Relaxed structures from a DFT study of interstitial Ar in Ge4Se3S (P-1)

They can include metastable forms and reference structures, such as a clean host or a free molecule. Learned potentials proposed many of the starting structures, and made any amorphous part.

A periodic cell (1 Ar, 32 Ge, 8 S and 24 Se atoms, charge +2), relaxed in HSE06:
65
Lattice="-11.7588 0.0165 -0.0215 3.5389 -2.9523 -10.8487 -3.7098 -11.5476 0.0072" pbc="T T T"
Se -5.847 -6.092 -10.747
Ge -6.85 -8.283 -9.619
Ge -5.934 -13.472 -9.465
Ge -3.879 -4.715 -9.504
Ge -11.833 -13.327 -9.416
Ge -3.319 -10.65 -9.351
Ge -9.348 -10.481 -9.417
Ge -0.891 -7.724 -9.424
Ge 1.424 -4.719 -9.258
Se -8.459 -13.825 -9.21
Se -2.566 -13.742 -9.175
Se -5.864 -10.985 -9.179
Se -3.387 -8.126 -9.19
Se -9.385 -7.923 -9.194
Se -1.023 -5.168 -9.198
Se -0.11 -10.836 -9.137
Ar -7.224 -4.825 -8.548
S -8.863 -10.867 -7.069
Se -6.426 -7.938 -7.126
S -4.028 -5.212 -7.147
S -2.985 -10.913 -6.984
Se -1.801 -2.233 -6.989
Se -0.58 -7.962 -6.93
S -10.103 -5.024 -6.854
Ge -3.919 -7.606 -6.758
Se -7.745 -1.982 -6.849
Ge -8.868 -13.276 -6.729
Ge -2.982 -13.322 -6.69
Ge -12.366 -10.491 -6.654
Ge -6.474 -10.487 -6.721
Ge -9.842 -7.464 -6.677
Ge -1.676 -4.76 -6.709
Ge -8.02 -4.32 -5.786
Ge -6.898 -12.63 -4.171
Ge -12.763 -12.373 -4.174
Ge -7.847 -6.957 -4.178
Ge -2.077 -6.89 -4.182
Ge 0.157 -3.96 -4.174
Ge -4.393 -9.662 -4.132
Ge -10.228 -9.631 -4.143
Ge -5.44 -3.955 -4.137
Se -4.386 -12.218 -3.861
Se -11.312 -6.436 -3.865
Se -10.24 -12.163 -3.837
S -7.82 -9.304 -3.798
S -2.011 -9.268 -3.804
Se -5.365 -6.482 -3.827
S -3.133 -3.515 -3.835
S -9.146 -3.372 -3.733
Se -10.796 -9.27 -1.657
Se -2.475 -6.405 -1.657
Ge -8.239 -4.105 -1.7
Se -12.022 -3.518 -1.746
Se -3.613 -0.624 -1.655
Se -9.533 -0.477 -1.73
Se -4.867 -9.356 -1.616
Se -8.367 -6.464 -1.622
Se -5.946 -3.512 -1.607
Ge -2.721 -3.887 -1.458
Ge -7.384 -9.651 -1.407
Ge -13.348 -9.534 -1.448
Ge -10.966 -6.767 -1.384
Ge -0.277 -0.976 -1.411
Ge -6.113 -0.89 -1.362
Ge -4.934 -6.837 -1.297

A periodic cell (1 Ar, 32 Ge, 8 S and 24 Se atoms, charge +2), relaxed in HSE06:
65
Lattice="-11.7588 0.0165 -0.0215 3.5389 -2.9523 -10.8487 -3.7098 -11.5476 0.0072" pbc="T T T"
Ge -3.89 -10.457 -10.453
Ge -1.218 -7.262 -10.324
Ge -5.839 -13.483 -9.509
Ge -11.815 -13.405 -9.491
Se -0.24 -10.784 -9.409
Ge -9.209 -10.602 -9.372
Ge -6.898 -7.706 -9.414
Ge 1.342 -4.744 -9.41
Se -6.147 -10.907 -9.34
Se -3.403 -8.197 -9.263
Se -1.217 -4.952 -9.287
Ge -4.492 -4.922 -9.281
Se -8.304 -13.955 -9.184
Se -9.38 -8.101 -9.203
Se -7.029 -5.199 -9.181
Se -2.492 -13.771 -9.142
Ge -1.83 -9.554 -8.014
S -8.722 -11.053 -7.072
S -9.964 -5.194 -7.068
Se -7.56 -2.312 -7.043
Se -1.699 -2.185 -6.992
S -3.274 -10.826 -6.904
Se -6.53 -8.058 -6.892
Se -0.758 -7.733 -6.929
S -4.051 -5.106 -6.882
Ge -6.293 -10.639 -6.79
Ge -7.591 -4.808 -6.757
Ge -9.935 -7.608 -6.729
Ge -1.639 -4.776 -6.738
Ge -5.029 -1.894 -6.735
Ge -2.902 -13.236 -6.629
Ar -11.771 -10.869 -6.18
Ge -4.161 -7.405 -6.061
Ge -7.73 -7.157 -4.427
Ge -5.274 -4.03 -4.282
Ge -4.178 -9.832 -4.105
Ge -1.931 -7.063 -4.074
Ge -11.268 -3.978 -4.073
Ge -3.029 -1.202 -4.142
Ge -10.094 -9.712 -3.938
Ge -8.995 -1.231 -3.933
Se -4.217 -12.35 -3.759
S -7.68 -9.472 -3.773
Se -5.299 -6.563 -3.836
Se -11.216 -6.538 -3.83
S -2.944 -3.632 -3.816
Se -10.149 -12.292 -3.726
S -1.843 -9.43 -3.677
S -8.892 -3.638 -3.654
Se -8.386 -6.455 -1.72
Se -4.738 -9.509 -1.592
Se -2.342 -6.53 -1.575
Se -11.803 -3.623 -1.579
Se -5.977 -3.551 -1.645
Se -3.478 -0.766 -1.617
Se -10.696 -9.368 -1.494
Ge -2.531 -4.001 -1.46
Se -9.374 -0.749 -1.46
Ge -7.246 -9.814 -1.44
Ge -13.22 -9.738 -1.32
Ge -10.893 -6.845 -1.311
Ge -8.5 -3.93 -1.312
Ge -6 -0.991 -1.279
Ge -0.12 -1.102 -1.229
Ge -4.742 -7.06 -1.076

A periodic cell (1 Ar, 32 Ge, 8 S and 24 Se atoms, charge +2), relaxed in DD-RSH-CAM:
65
Lattice="-11.7588 0.0165 -0.0215 3.5389 -2.9523 -10.8487 -3.7098 -11.5476 0.0072" pbc="T T T"
Ge -3.919 -10.154 -10.548
Se -10.303 -11.552 -10.086
Ge -1.195 -7.422 -9.665
Ge -11.541 -13.85 -9.454
Ge -5.836 -13.458 -9.44
Se -3.681 -7.889 -9.353
Ge -6.873 -7.633 -9.405
Ge -4.434 -4.912 -9.372
Ge 1.325 -4.664 -9.418
Se -6.369 -10.816 -9.241
Se -1.228 -4.926 -9.216
Se -8.249 -13.974 -9.074
Se -2.364 -13.716 -9.106
Ar -1.238 -10.545 -9.111
Se -9.357 -8.135 -9.1
Se -7.007 -5.132 -9.124
Ge -8.771 -10.443 -8.79
Se -0.783 -7.782 -7.069
S -9.997 -5.07 -7.061
S -4.029 -5.234 -7.002
Se -7.527 -2.177 -6.976
Se -6.474 -8.015 -6.889
Se -1.737 -2.144 -6.949
Ge -3.911 -7.647 -6.771
S -8.691 -11.051 -6.655
S -3.279 -10.848 -6.744
Ge -1.669 -4.753 -6.69
Ge -2.957 -13.209 -6.571
Ge -6.222 -10.548 -6.567
Ge -10.061 -7.437 -6.605
Ge -7.634 -4.719 -6.64
Ge -4.994 -1.991 -6.601
Ge -1.087 -10.218 -6.029
Ge -7.845 -7.06 -4.377
Ge -4.378 -9.904 -4.318
Ge -2.109 -6.762 -4.297
Ge -10.249 -9.727 -4.085
S -2.026 -9.23 -4.072
Ge -5.485 -3.911 -4.091
Ge 0.379 -3.889 -4.089
Ge -3.082 -1.154 -4.075
Ge -9.009 -1.136 -4.069
Se -11.362 -6.45 -3.884
Se -5.418 -6.489 -3.869
Se -10.185 -12.262 -3.774
S -7.847 -9.373 -3.778
S -8.979 -3.533 -3.797
S -3.102 -3.549 -3.777
Se -4.256 -12.375 -3.726
Se -2.577 -6.428 -1.757
Se -8.57 -6.318 -1.778
Se -4.794 -9.429 -1.704
Ge -13.345 -9.729 -1.622
Se -10.843 -9.338 -1.623
Se -11.892 -3.618 -1.582
Se -6.024 -3.549 -1.588
Se -9.395 -0.743 -1.555
Se -3.524 -0.694 -1.576
Ge -5.028 -6.958 -1.482
Ge -7.291 -9.726 -1.43
Ge -11.068 -6.808 -1.383
Ge -2.671 -3.907 -1.416
Ge -8.582 -3.73 -1.407
Ge -6.057 -1.011 -1.28
Ge -0.153 -1.102 -1.217

A periodic cell (1 Ar, 32 Ge, 8 S and 24 Se atoms, charge +1, net moment 1 μB), relaxed in DD-RSH-CAM:
65
Lattice="-11.7588 0.0165 -0.0215 3.5389 -2.9523 -10.8487 -3.7098 -11.5476 0.0072" pbc="T T T"
Ge -11.764 -13.407 -9.659
Ge -6.035 -13.361 -9.572
Ge -9.314 -10.533 -9.554
Ge -1.094 -7.694 -9.65
Ge -7.004 -7.615 -9.587
Ge -3.448 -10.601 -9.523
Ge 1.438 -4.801 -9.521
Ge -4.63 -4.677 -9.472
Se -2.526 -13.821 -9.415
Se -0.092 -10.855 -9.44
Se -8.5 -13.707 -9.261
Se -5.999 -10.868 -9.285
Se -3.584 -8.052 -9.277
Se -9.489 -7.995 -9.321
Se -7.109 -5.094 -9.254
Se -1.122 -5.145 -9.238
S -8.942 -10.858 -7.153
S -2.982 -10.948 -7.201
Se -0.682 -7.929 -7.151
S -9.984 -5.096 -7.152
Se -7.717 -2.164 -7.155
Se -6.574 -7.959 -7.082
S -4.157 -5.096 -7.101
Se -1.854 -2.159 -7.127
Ge -3.003 -13.401 -6.951
Ge -0.558 -10.477 -6.977
Ge -6.558 -10.511 -6.773
Ge -9.928 -7.511 -6.814
Ge -7.616 -4.685 -6.775
Ge -8.943 -13.26 -6.74
Ge -4.071 -7.514 -6.736
Ge -1.839 -4.645 -6.664
Ar -13.169 -12.211 -4.65
Ge -10.229 -9.786 -4.254
Ge -4.441 -9.659 -4.201
Ge -7.932 -6.942 -4.186
Ge -2.024 -6.853 -4.186
Ge -5.47 -3.964 -4.22
Ge -7.013 -12.632 -4.144
Se -9.926 -12.323 -4.065
Ge -11.163 -3.857 -4.103
Se -4.459 -12.198 -3.896
S -7.855 -9.367 -3.872
Se -5.395 -6.503 -3.939
Se -11.249 -6.433 -3.897
S -3.11 -3.527 -3.927
S -2.06 -9.228 -3.83
S -8.779 -3.738 -3.543
Ge -7.773 -1.82 -2.52
Se -10.826 -9.442 -1.747
Se -4.933 -9.31 -1.717
Se -2.484 -6.376 -1.718
Se -11.909 -3.492 -1.685
Se -8.313 -6.717 -1.629
Ge -2.676 -3.86 -1.551
Se -5.9 -3.676 -1.616
Se -3.458 -0.7 -1.605
Ge -7.436 -9.689 -1.473
Ge -13.352 -9.551 -1.498
Ge -10.863 -6.936 -1.405
Ge -4.982 -6.78 -1.423
Ge -0.376 -0.993 -1.442
Se -9.63 -0.539 -1.38
Ge -8.39 -4.297 -1.07
Ge -5.701 -1.211 -0.556

A periodic cell (1 Ar, 32 Ge, 8 S and 24 Se atoms), relaxed in DD-RSH-CAM:
65
Lattice="-11.7588 0.0165 -0.0215 3.5389 -2.9523 -10.8487 -3.7098 -11.5476 0.0072" pbc="T T T"
Ge -11.748 -13.432 -9.6
Ge -6.02 -13.381 -9.614
Ge -1.076 -7.682 -9.635
Ge -6.993 -7.597 -9.602
Ge -3.453 -10.586 -9.54
Ge -9.292 -10.535 -9.53
Ge 1.391 -4.802 -9.53
Ge -4.631 -4.695 -9.462
Se -2.521 -13.817 -9.401
Se -0.07 -10.881 -9.435
Se -5.999 -10.871 -9.296
Se -9.47 -7.999 -9.291
Se -3.573 -8.044 -9.281
Se -1.161 -5.133 -9.301
Se -8.495 -13.725 -9.216
Se -7.12 -5.077 -9.242
S -2.971 -10.942 -7.221
S -8.916 -10.866 -7.128
Se -6.555 -7.974 -7.092
Se -0.679 -7.932 -7.13
S -10.005 -5.097 -7.15
S -4.135 -5.115 -7.105
Se -7.706 -2.169 -7.103
Se -1.846 -2.181 -7.148
Ge -0.545 -10.479 -6.982
Ge -3.013 -13.398 -6.937
Ge -6.525 -10.523 -6.786
Ge -9.932 -7.499 -6.784
Ge -4.052 -7.531 -6.753
Ge -1.788 -4.688 -6.753
Ge -8.918 -13.263 -6.701
Ge -7.634 -4.697 -6.748
Ar -13.18 -12.148 -4.652
Ge -10.212 -9.861 -4.223
Ge -4.483 -9.633 -4.185
Ge -7.907 -6.988 -4.195
Ge -2.055 -6.798 -4.186
Ge -5.441 -3.964 -4.17
Ge -6.997 -12.64 -4.144
Ge -11.164 -3.88 -4.133
Se -9.988 -12.351 -3.852
Se -4.473 -12.184 -3.919
S -7.835 -9.421 -3.871
Se -5.373 -6.531 -3.926
Se -11.271 -6.441 -3.907
S -3.073 -3.523 -3.912
S -2.1 -9.169 -3.841
S -8.819 -3.729 -3.65
Ge -8.014 -1.797 -2.34
Se -10.852 -9.399 -1.739
Se -4.933 -9.359 -1.688
Se -8.286 -6.724 -1.669
Se -2.477 -6.351 -1.698
Se -11.859 -3.453 -1.699
Se -5.746 -3.828 -1.587
Se -3.444 -0.731 -1.618
Ge -7.443 -9.716 -1.47
Ge -13.391 -9.393 -1.514
Ge -2.621 -3.835 -1.538
Se -13.477 -11.901 -1.377
Ge -10.829 -6.896 -1.423
Ge -4.975 -6.806 -1.397
Ge -0.456 -0.947 -1.439
Ge -8.287 -4.235 -1.207
Ge -5.76 -1.353 -0.857

A periodic cell (1 Ar, 32 Ge, 8 S and 24 Se atoms, charge -2), relaxed in DD-RSH-CAM with forces of up to 0.15 eV/Å left:
65
Lattice="-11.7588 0.0165 -0.0215 3.5389 -2.9523 -10.8487 -3.7098 -11.5476 0.0072" pbc="T T T"
Ge -5.959 -13.418 -9.586
Ge -9.24 -10.543 -9.555
Ge -3.471 -10.544 -9.613
Ge -6.96 -7.65 -9.625
Ge -1.069 -7.641 -9.616
Ge -11.754 -13.486 -9.541
Se -0.03 -10.919 -9.548
Ge 1.359 -4.832 -9.524
Ge -4.591 -4.741 -9.486
Se -2.522 -13.84 -9.358
Se -9.441 -8.028 -9.266
Se -3.572 -8.027 -9.276
Se -1.171 -5.122 -9.277
Se -8.454 -13.769 -9.16
Se -5.999 -10.893 -9.249
Se -7.094 -5.109 -9.242
S -2.922 -10.924 -7.32
S -8.907 -10.908 -7.125
Ge -0.469 -10.488 -7.142
Se -6.536 -7.983 -7.099
Se -0.67 -7.95 -7.117
S -4.078 -5.16 -7.125
S -9.973 -5.121 -7.137
Se -1.783 -2.201 -7.104
Se -7.702 -2.166 -7.02
Ge -2.959 -13.343 -6.925
Ge -1.705 -4.763 -6.775
Ge -7.6 -4.725 -6.77
Ge -8.873 -13.297 -6.673
Ge -6.526 -10.521 -6.748
Ge -4.03 -7.565 -6.742
Ge -9.929 -7.507 -6.696
Ar -13.238 -11.633 -4.727
Ge -10.269 -9.919 -4.162
Ge -6.988 -12.631 -4.062
Ge -4.624 -9.572 -4.065
Ge -8.003 -6.857 -4.118
Ge -2.032 -6.673 -4.119
Ge -5.399 -3.958 -4.145
Ge -10.557 -3.322 -4.084
Se -11.284 -6.522 -3.952
S -7.931 -9.67 -3.861
Se -5.398 -6.524 -3.939
S -2.991 -3.526 -3.877
Se -4.498 -12.147 -3.81
S -8.393 -4.405 -3.777
Se -10.311 -12.519 -3.728
S -2.291 -9.006 -3.709
Ge -8.727 -1.995 -2.716
Se -10.9 -9.457 -1.701
Se -2.498 -6.272 -1.657
Se -11.665 -3.428 -1.732
Se -5.085 -9.328 -1.615
Se -8.234 -6.944 -1.633
Se -5.689 -3.763 -1.59
Se -3.561 -0.798 -1.588
Ge -7.641 -9.683 -1.496
Ge -10.788 -6.931 -1.522
Ge -2.478 -3.747 -1.546
Ge -13.441 -9.306 -1.45
Ge -5.03 -6.752 -1.425
Ge -8.192 -4.085 -1.381
Se -13.477 -11.802 -1.297
Ge -6.018 -1.265 -1.271
Ge -0.406 -0.973 -1.326

A periodic cell (1 Ar, 32 Ge, 8 S and 24 Se atoms, charge +2, net moment 2 μB), relaxed in DD-RSH-CAM:
65
Lattice="-11.7588 0.0165 -0.0215 3.5389 -2.9523 -10.8487 -3.7098 -11.5476 0.0072" pbc="T T T"
Se -5.832 -6.251 -10.577
Ge -5.946 -13.412 -9.529
Ge -11.843 -13.308 -9.477
Ge -6.916 -8.281 -9.53
Ge -3.943 -4.744 -9.494
Ge -3.3 -10.627 -9.361
Ge -9.368 -10.546 -9.425
Ge -0.874 -7.692 -9.422
Ge 1.371 -4.709 -9.324
Se -8.439 -13.833 -9.213
Se -2.572 -13.738 -9.193
Se -5.897 -10.874 -9.163
Se -0.133 -10.81 -9.18
Se -3.347 -8.122 -9.185
Se -9.402 -7.98 -9.24
Se -1.105 -5.126 -9.21
Ar -7.309 -4.764 -8.567
S -4.045 -5.21 -7.157
S -8.877 -10.871 -7.055
Se -6.424 -7.948 -7.099
S -2.981 -10.898 -6.989
Se -1.814 -2.169 -7.031
Se -0.571 -7.932 -6.92
S -10.153 -5.03 -6.92
Se -7.749 -1.933 -6.906
Ge -8.88 -13.278 -6.698
Ge -2.991 -13.304 -6.693
Ge -12.353 -10.488 -6.66
Ge -6.498 -10.498 -6.658
Ge -3.896 -7.601 -6.747
Ge -9.84 -7.438 -6.668
Ge -1.694 -4.713 -6.702
Ge -8.08 -4.259 -5.815
Ge -6.878 -12.643 -4.162
Ge -12.807 -12.354 -4.198
Ge 0.126 -3.92 -4.216
Ge -10.221 -9.669 -4.135
Ge -4.379 -9.664 -4.12
Ge -7.854 -6.957 -4.133
Ge -2.048 -6.887 -4.146
Ge -5.448 -3.93 -4.081
S -9.25 -3.279 -3.954
Se -4.358 -12.22 -3.858
S -3.105 -3.526 -3.851
Se -10.249 -12.21 -3.828
S -7.817 -9.338 -3.82
S -1.996 -9.277 -3.782
Se -5.353 -6.476 -3.837
Se -11.279 -6.425 -3.839
Se -11.964 -3.517 -1.765
Ge -8.24 -4.118 -1.731
Se -9.501 -0.565 -1.706
Se -10.792 -9.286 -1.629
Se -4.874 -9.348 -1.608
Se -8.29 -6.57 -1.574
Se -2.45 -6.41 -1.639
Se -3.578 -0.646 -1.647
Ge -2.686 -3.878 -1.46
Se -5.844 -3.537 -1.54
Ge -7.397 -9.654 -1.423
Ge -13.341 -9.592 -1.424
Ge -10.855 -6.777 -1.359
Ge -0.252 -0.999 -1.389
Ge -4.925 -6.821 -1.306
Ge -6.068 -0.959 -1.346

A periodic cell (1 Ar, 32 Ge, 8 S and 24 Se atoms, charge +2), relaxed in DD-RSH-CAM:
65
Lattice="-11.7588 0.0165 -0.0215 3.5389 -2.9523 -10.8487 -3.7098 -11.5476 0.0072" pbc="T T T"
Se -5.846 -6.086 -10.749
Ge -6.849 -8.279 -9.621
Ge -5.944 -13.47 -9.477
Ge -3.879 -4.713 -9.499
Ge -11.836 -13.328 -9.433
Ge -3.32 -10.652 -9.354
Ge -9.347 -10.482 -9.42
Ge -0.891 -7.726 -9.431
Ge 1.428 -4.724 -9.263
Se -8.471 -13.821 -9.21
Se -2.573 -13.742 -9.178
Se -5.869 -10.98 -9.176
Se -3.391 -8.124 -9.185
Se -9.387 -7.919 -9.194
Se -1.025 -5.168 -9.201
Se -0.113 -10.834 -9.14
Ar -7.219 -4.826 -8.542
S -8.868 -10.861 -7.063
Se -6.432 -7.93 -7.116
S -4.029 -5.208 -7.133
S -2.989 -10.912 -6.98
Se -1.809 -2.23 -6.99
Se -0.585 -7.963 -6.926
S -10.101 -5.024 -6.852
Se -7.75 -1.983 -6.851
Ge -8.873 -13.272 -6.718
Ge -2.985 -13.32 -6.682
Ge -6.479 -10.483 -6.706
Ge -3.921 -7.602 -6.742
Ge -9.843 -7.462 -6.665
Ge -1.676 -4.758 -6.698
Ge -12.369 -10.494 -6.644
Ge -8.016 -4.324 -5.774
Ge -6.898 -12.631 -4.184
Ge -12.762 -12.372 -4.189
Ge -10.225 -9.634 -4.154
Ge -7.843 -6.963 -4.196
Ge -2.072 -6.893 -4.196
Ge 0.156 -3.96 -4.185
Ge -4.392 -9.661 -4.143
Ge -5.435 -3.957 -4.148
Se -4.384 -12.22 -3.865
Se -11.304 -6.438 -3.866
Se -10.236 -12.169 -3.837
S -7.816 -9.31 -3.806
S -2.01 -9.27 -3.809
Se -5.358 -6.488 -3.828
S -3.127 -3.516 -3.841
S -9.148 -3.37 -3.737
Se -10.793 -9.274 -1.655
Se -2.469 -6.405 -1.659
Ge -8.236 -4.106 -1.704
Se -12.018 -3.518 -1.747
Se -3.611 -0.625 -1.655
Se -9.533 -0.477 -1.734
Se -4.863 -9.36 -1.615
Se -8.362 -6.469 -1.621
Se -5.937 -3.516 -1.605
Ge -2.721 -3.884 -1.456
Ge -7.385 -9.649 -1.406
Ge -13.349 -9.532 -1.444
Ge -10.962 -6.767 -1.373
Ge -0.278 -0.973 -1.405
Ge -4.93 -6.837 -1.285
Ge -6.114 -0.893 -1.349

A periodic cell (1 Ar, 32 Ge, 8 S and 24 Se atoms, charge +2), relaxed in DD-RSH-CAM:
65
Lattice="-11.7588 0.0165 -0.0215 3.5389 -2.9523 -10.8487 -3.7098 -11.5476 0.0072" pbc="T T T"
Ge -3.883 -10.451 -10.463
Ge -1.221 -7.267 -10.333
Ge -5.839 -13.488 -9.519
Ge -11.814 -13.408 -9.502
Se -0.233 -10.786 -9.406
Ge -9.203 -10.608 -9.374
Ge -6.9 -7.709 -9.425
Ge 1.343 -4.745 -9.414
Se -6.144 -10.908 -9.339
Se -3.414 -8.19 -9.263
Se -1.218 -4.954 -9.284
Ge -4.489 -4.928 -9.283
Se -8.306 -13.958 -9.183
Se -9.384 -8.104 -9.202
Se -7.031 -5.199 -9.18
Se -2.495 -13.77 -9.137
Ge -1.839 -9.551 -8.011
S -8.722 -11.053 -7.066
S -9.963 -5.192 -7.063
Se -7.56 -2.31 -7.044
Se -1.702 -2.183 -6.991
S -3.279 -10.824 -6.887
Se -6.527 -8.059 -6.895
Se -0.759 -7.73 -6.917
S -4.05 -5.11 -6.878
Ge -6.293 -10.643 -6.779
Ge -9.931 -7.606 -6.717
Ge -7.591 -4.808 -6.749
Ge -1.637 -4.778 -6.726
Ge -5.026 -1.894 -6.725
Ge -2.901 -13.235 -6.612
Ar -11.772 -10.868 -6.185
Ge -4.155 -7.411 -6.049
Ge -7.732 -7.156 -4.444
Ge -5.276 -4.029 -4.3
Ge -3.03 -1.205 -4.156
Ge -4.175 -9.832 -4.115
Ge -1.931 -7.067 -4.084
Ge -11.27 -3.974 -4.084
Ge -10.093 -9.705 -3.945
Ge -8.999 -1.233 -3.942
Se -4.215 -12.353 -3.757
S -7.68 -9.472 -3.777
Se -5.302 -6.561 -3.827
Se -11.215 -6.537 -3.832
S -2.944 -3.633 -3.822
Se -10.149 -12.289 -3.729
S -1.839 -9.434 -3.683
S -8.893 -3.638 -3.663
Se -8.388 -6.45 -1.73
Se -5.981 -3.548 -1.654
Se -4.734 -9.511 -1.592
Se -2.338 -6.53 -1.576
Se -11.801 -3.623 -1.576
Se -3.476 -0.769 -1.62
Se -10.694 -9.367 -1.493
Ge -2.534 -4 -1.459
Se -9.37 -0.751 -1.459
Ge -7.246 -9.813 -1.439
Ge -13.222 -9.735 -1.318
Ge -10.895 -6.84 -1.303
Ge -8.505 -3.925 -1.312
Ge -6 -0.988 -1.273
Ge -0.119 -1.1 -1.216
Ge -4.741 -7.06 -1.059

A periodic cell (32 Ge, 8 S and 24 Se atoms), relaxed in HSE06:
64
Lattice="-11.7588 0.0165 -0.0215 3.5389 -2.9523 -10.8487 -3.7098 -11.5476 0.0072" pbc="T T T"
Ge -11.756 -13.418 -9.535
Ge -5.869 -13.445 -9.516
Ge -6.948 -7.651 -9.523
Ge -1.06 -7.676 -9.512
Ge -9.312 -10.568 -9.447
Ge -3.418 -10.596 -9.425
Ge -4.519 -4.804 -9.444
Ge 1.362 -4.805 -9.43
Se -8.365 -13.824 -9.215
Se -2.491 -13.821 -9.2
Se -5.944 -10.917 -9.223
Se -0.075 -10.907 -9.203
Se -3.556 -8.062 -9.216
Se -9.442 -8.038 -9.22
Se -7.036 -5.126 -9.221
Se -1.155 -5.147 -9.216
S -8.847 -10.926 -7.086
S -2.974 -10.935 -7.059
S -4.049 -5.167 -7.082
S -9.941 -5.144 -7.087
Se -6.515 -8.006 -7.028
Se -0.642 -8.004 -7.012
Se -7.621 -2.215 -7.043
Se -1.74 -2.232 -7.026
Ge -8.814 -13.328 -6.727
Ge -2.933 -13.345 -6.707
Ge -12.35 -10.533 -6.736
Ge -6.466 -10.546 -6.741
Ge -3.998 -7.576 -6.733
Ge -9.881 -7.548 -6.728
Ge -7.566 -4.751 -6.74
Ge -1.675 -4.775 -6.734
Ge -10.228 -9.727 -4.125
Ge -4.351 -9.737 -4.118
Ge -7.888 -6.94 -4.148
Ge -2.015 -6.944 -4.135
Ge -5.439 -3.972 -4.134
Ge 0.426 -3.96 -4.109
Ge -3.115 -1.172 -4.136
Ge -9.006 -1.139 -4.137
Se -10.194 -12.267 -3.838
Se -4.307 -12.278 -3.826
S -1.97 -9.351 -3.776
S -7.845 -9.342 -3.783
Se -11.261 -6.489 -3.847
Se -5.369 -6.514 -3.831
S -3.061 -3.581 -3.781
S -8.957 -3.544 -3.796
Se -8.346 -6.452 -1.659
Se -5.965 -3.584 -1.651
Se -9.443 -0.658 -1.651
Se -10.76 -9.352 -1.647
Se -4.877 -9.372 -1.635
Se -2.463 -6.457 -1.644
Se -11.85 -3.574 -1.649
Se -3.56 -0.687 -1.646
Ge -13.283 -9.674 -1.431
Ge -7.4 -9.703 -1.418
Ge -8.481 -3.924 -1.439
Ge -2.609 -3.925 -1.412
Ge -10.837 -6.824 -1.349
Ge -4.956 -6.844 -1.327
Ge -6.057 -1.061 -1.349
Ge -0.179 -1.062 -1.333

A periodic cell (1 Ar, 32 Ge, 8 S and 24 Se atoms, charge +1, net moment 1 μB), relaxed in HSE06:
65
Lattice="-11.7588 0.0165 -0.0215 3.5389 -2.9523 -10.8487 -3.7098 -11.5476 0.0072" pbc="T T T"
Ge -11.778 -13.459 -9.657
Ge -6.973 -7.63 -9.652
Ge -5.92 -13.397 -9.563
Ge -1.24 -7.593 -9.559
Ge -9.246 -10.555 -9.544
Ge -3.549 -10.463 -9.472
Se -7.053 -5.068 -9.461
Ge -4.523 -4.754 -9.548
Ge 1.342 -4.828 -9.53
Se -9.489 -8.034 -9.433
Se -8.402 -13.771 -9.302
Se -2.507 -13.834 -9.269
Se -3.704 -7.946 -9.254
Se -1.204 -5.103 -9.282
Se -6.025 -10.877 -9.24
Se -0.047 -10.927 -9.24
S -8.902 -10.864 -7.159
S -9.949 -5.164 -7.236
S -4.145 -5.09 -7.158
Se -7.646 -2.14 -7.176
S -3.063 -10.878 -7.11
Se -6.624 -7.94 -7.149
Se -0.76 -7.942 -7.116
Se -1.771 -2.196 -7.081
Ge -9.96 -7.612 -6.982
Ge -7.527 -4.69 -7.012
Ge -8.848 -13.279 -6.811
Ge -6.533 -10.46 -6.775
Ge -1.762 -4.745 -6.782
Ge -2.981 -13.298 -6.746
Ge -0.745 -10.431 -6.687
Ge -4.144 -7.491 -6.748
Ar -8.38 -6.441 -4.659
Ge -12.708 -12.616 -4.184
Ge -4.376 -9.742 -4.197
Ge -5.439 -4.02 -4.239
Ge 0.346 -3.891 -4.18
Ge -3.13 -1.178 -4.175
Ge -10.092 -9.638 -4.083
Ge -2.206 -6.867 -4.131
Se -5.134 -6.548 -4.047
Se -4.312 -12.279 -3.918
Se -10.174 -12.208 -3.879
S -2.018 -9.305 -3.897
Se -11.424 -6.412 -3.897
S -3.07 -3.601 -3.854
S -9.031 -3.444 -3.837
S -7.701 -9.515 -3.539
Ge -6.695 -7.595 -2.528
Se -10.82 -9.284 -1.669
Se -6.026 -3.657 -1.746
Se -11.894 -3.517 -1.731
Se -9.447 -0.595 -1.732
Ge -13.341 -9.631 -1.551
Se -4.832 -9.442 -1.611
Se -2.363 -6.476 -1.594
Se -3.52 -0.943 -1.632
Ge -2.635 -3.92 -1.463
Ge -8.549 -3.78 -1.492
Ge -11.037 -6.77 -1.447
Se -8.538 -6.315 -1.384
Ge -6.067 -1.153 -1.406
Ge -0.187 -1.008 -1.422
Ge -7.318 -10.072 -1.088
Ge -4.605 -6.978 -0.56
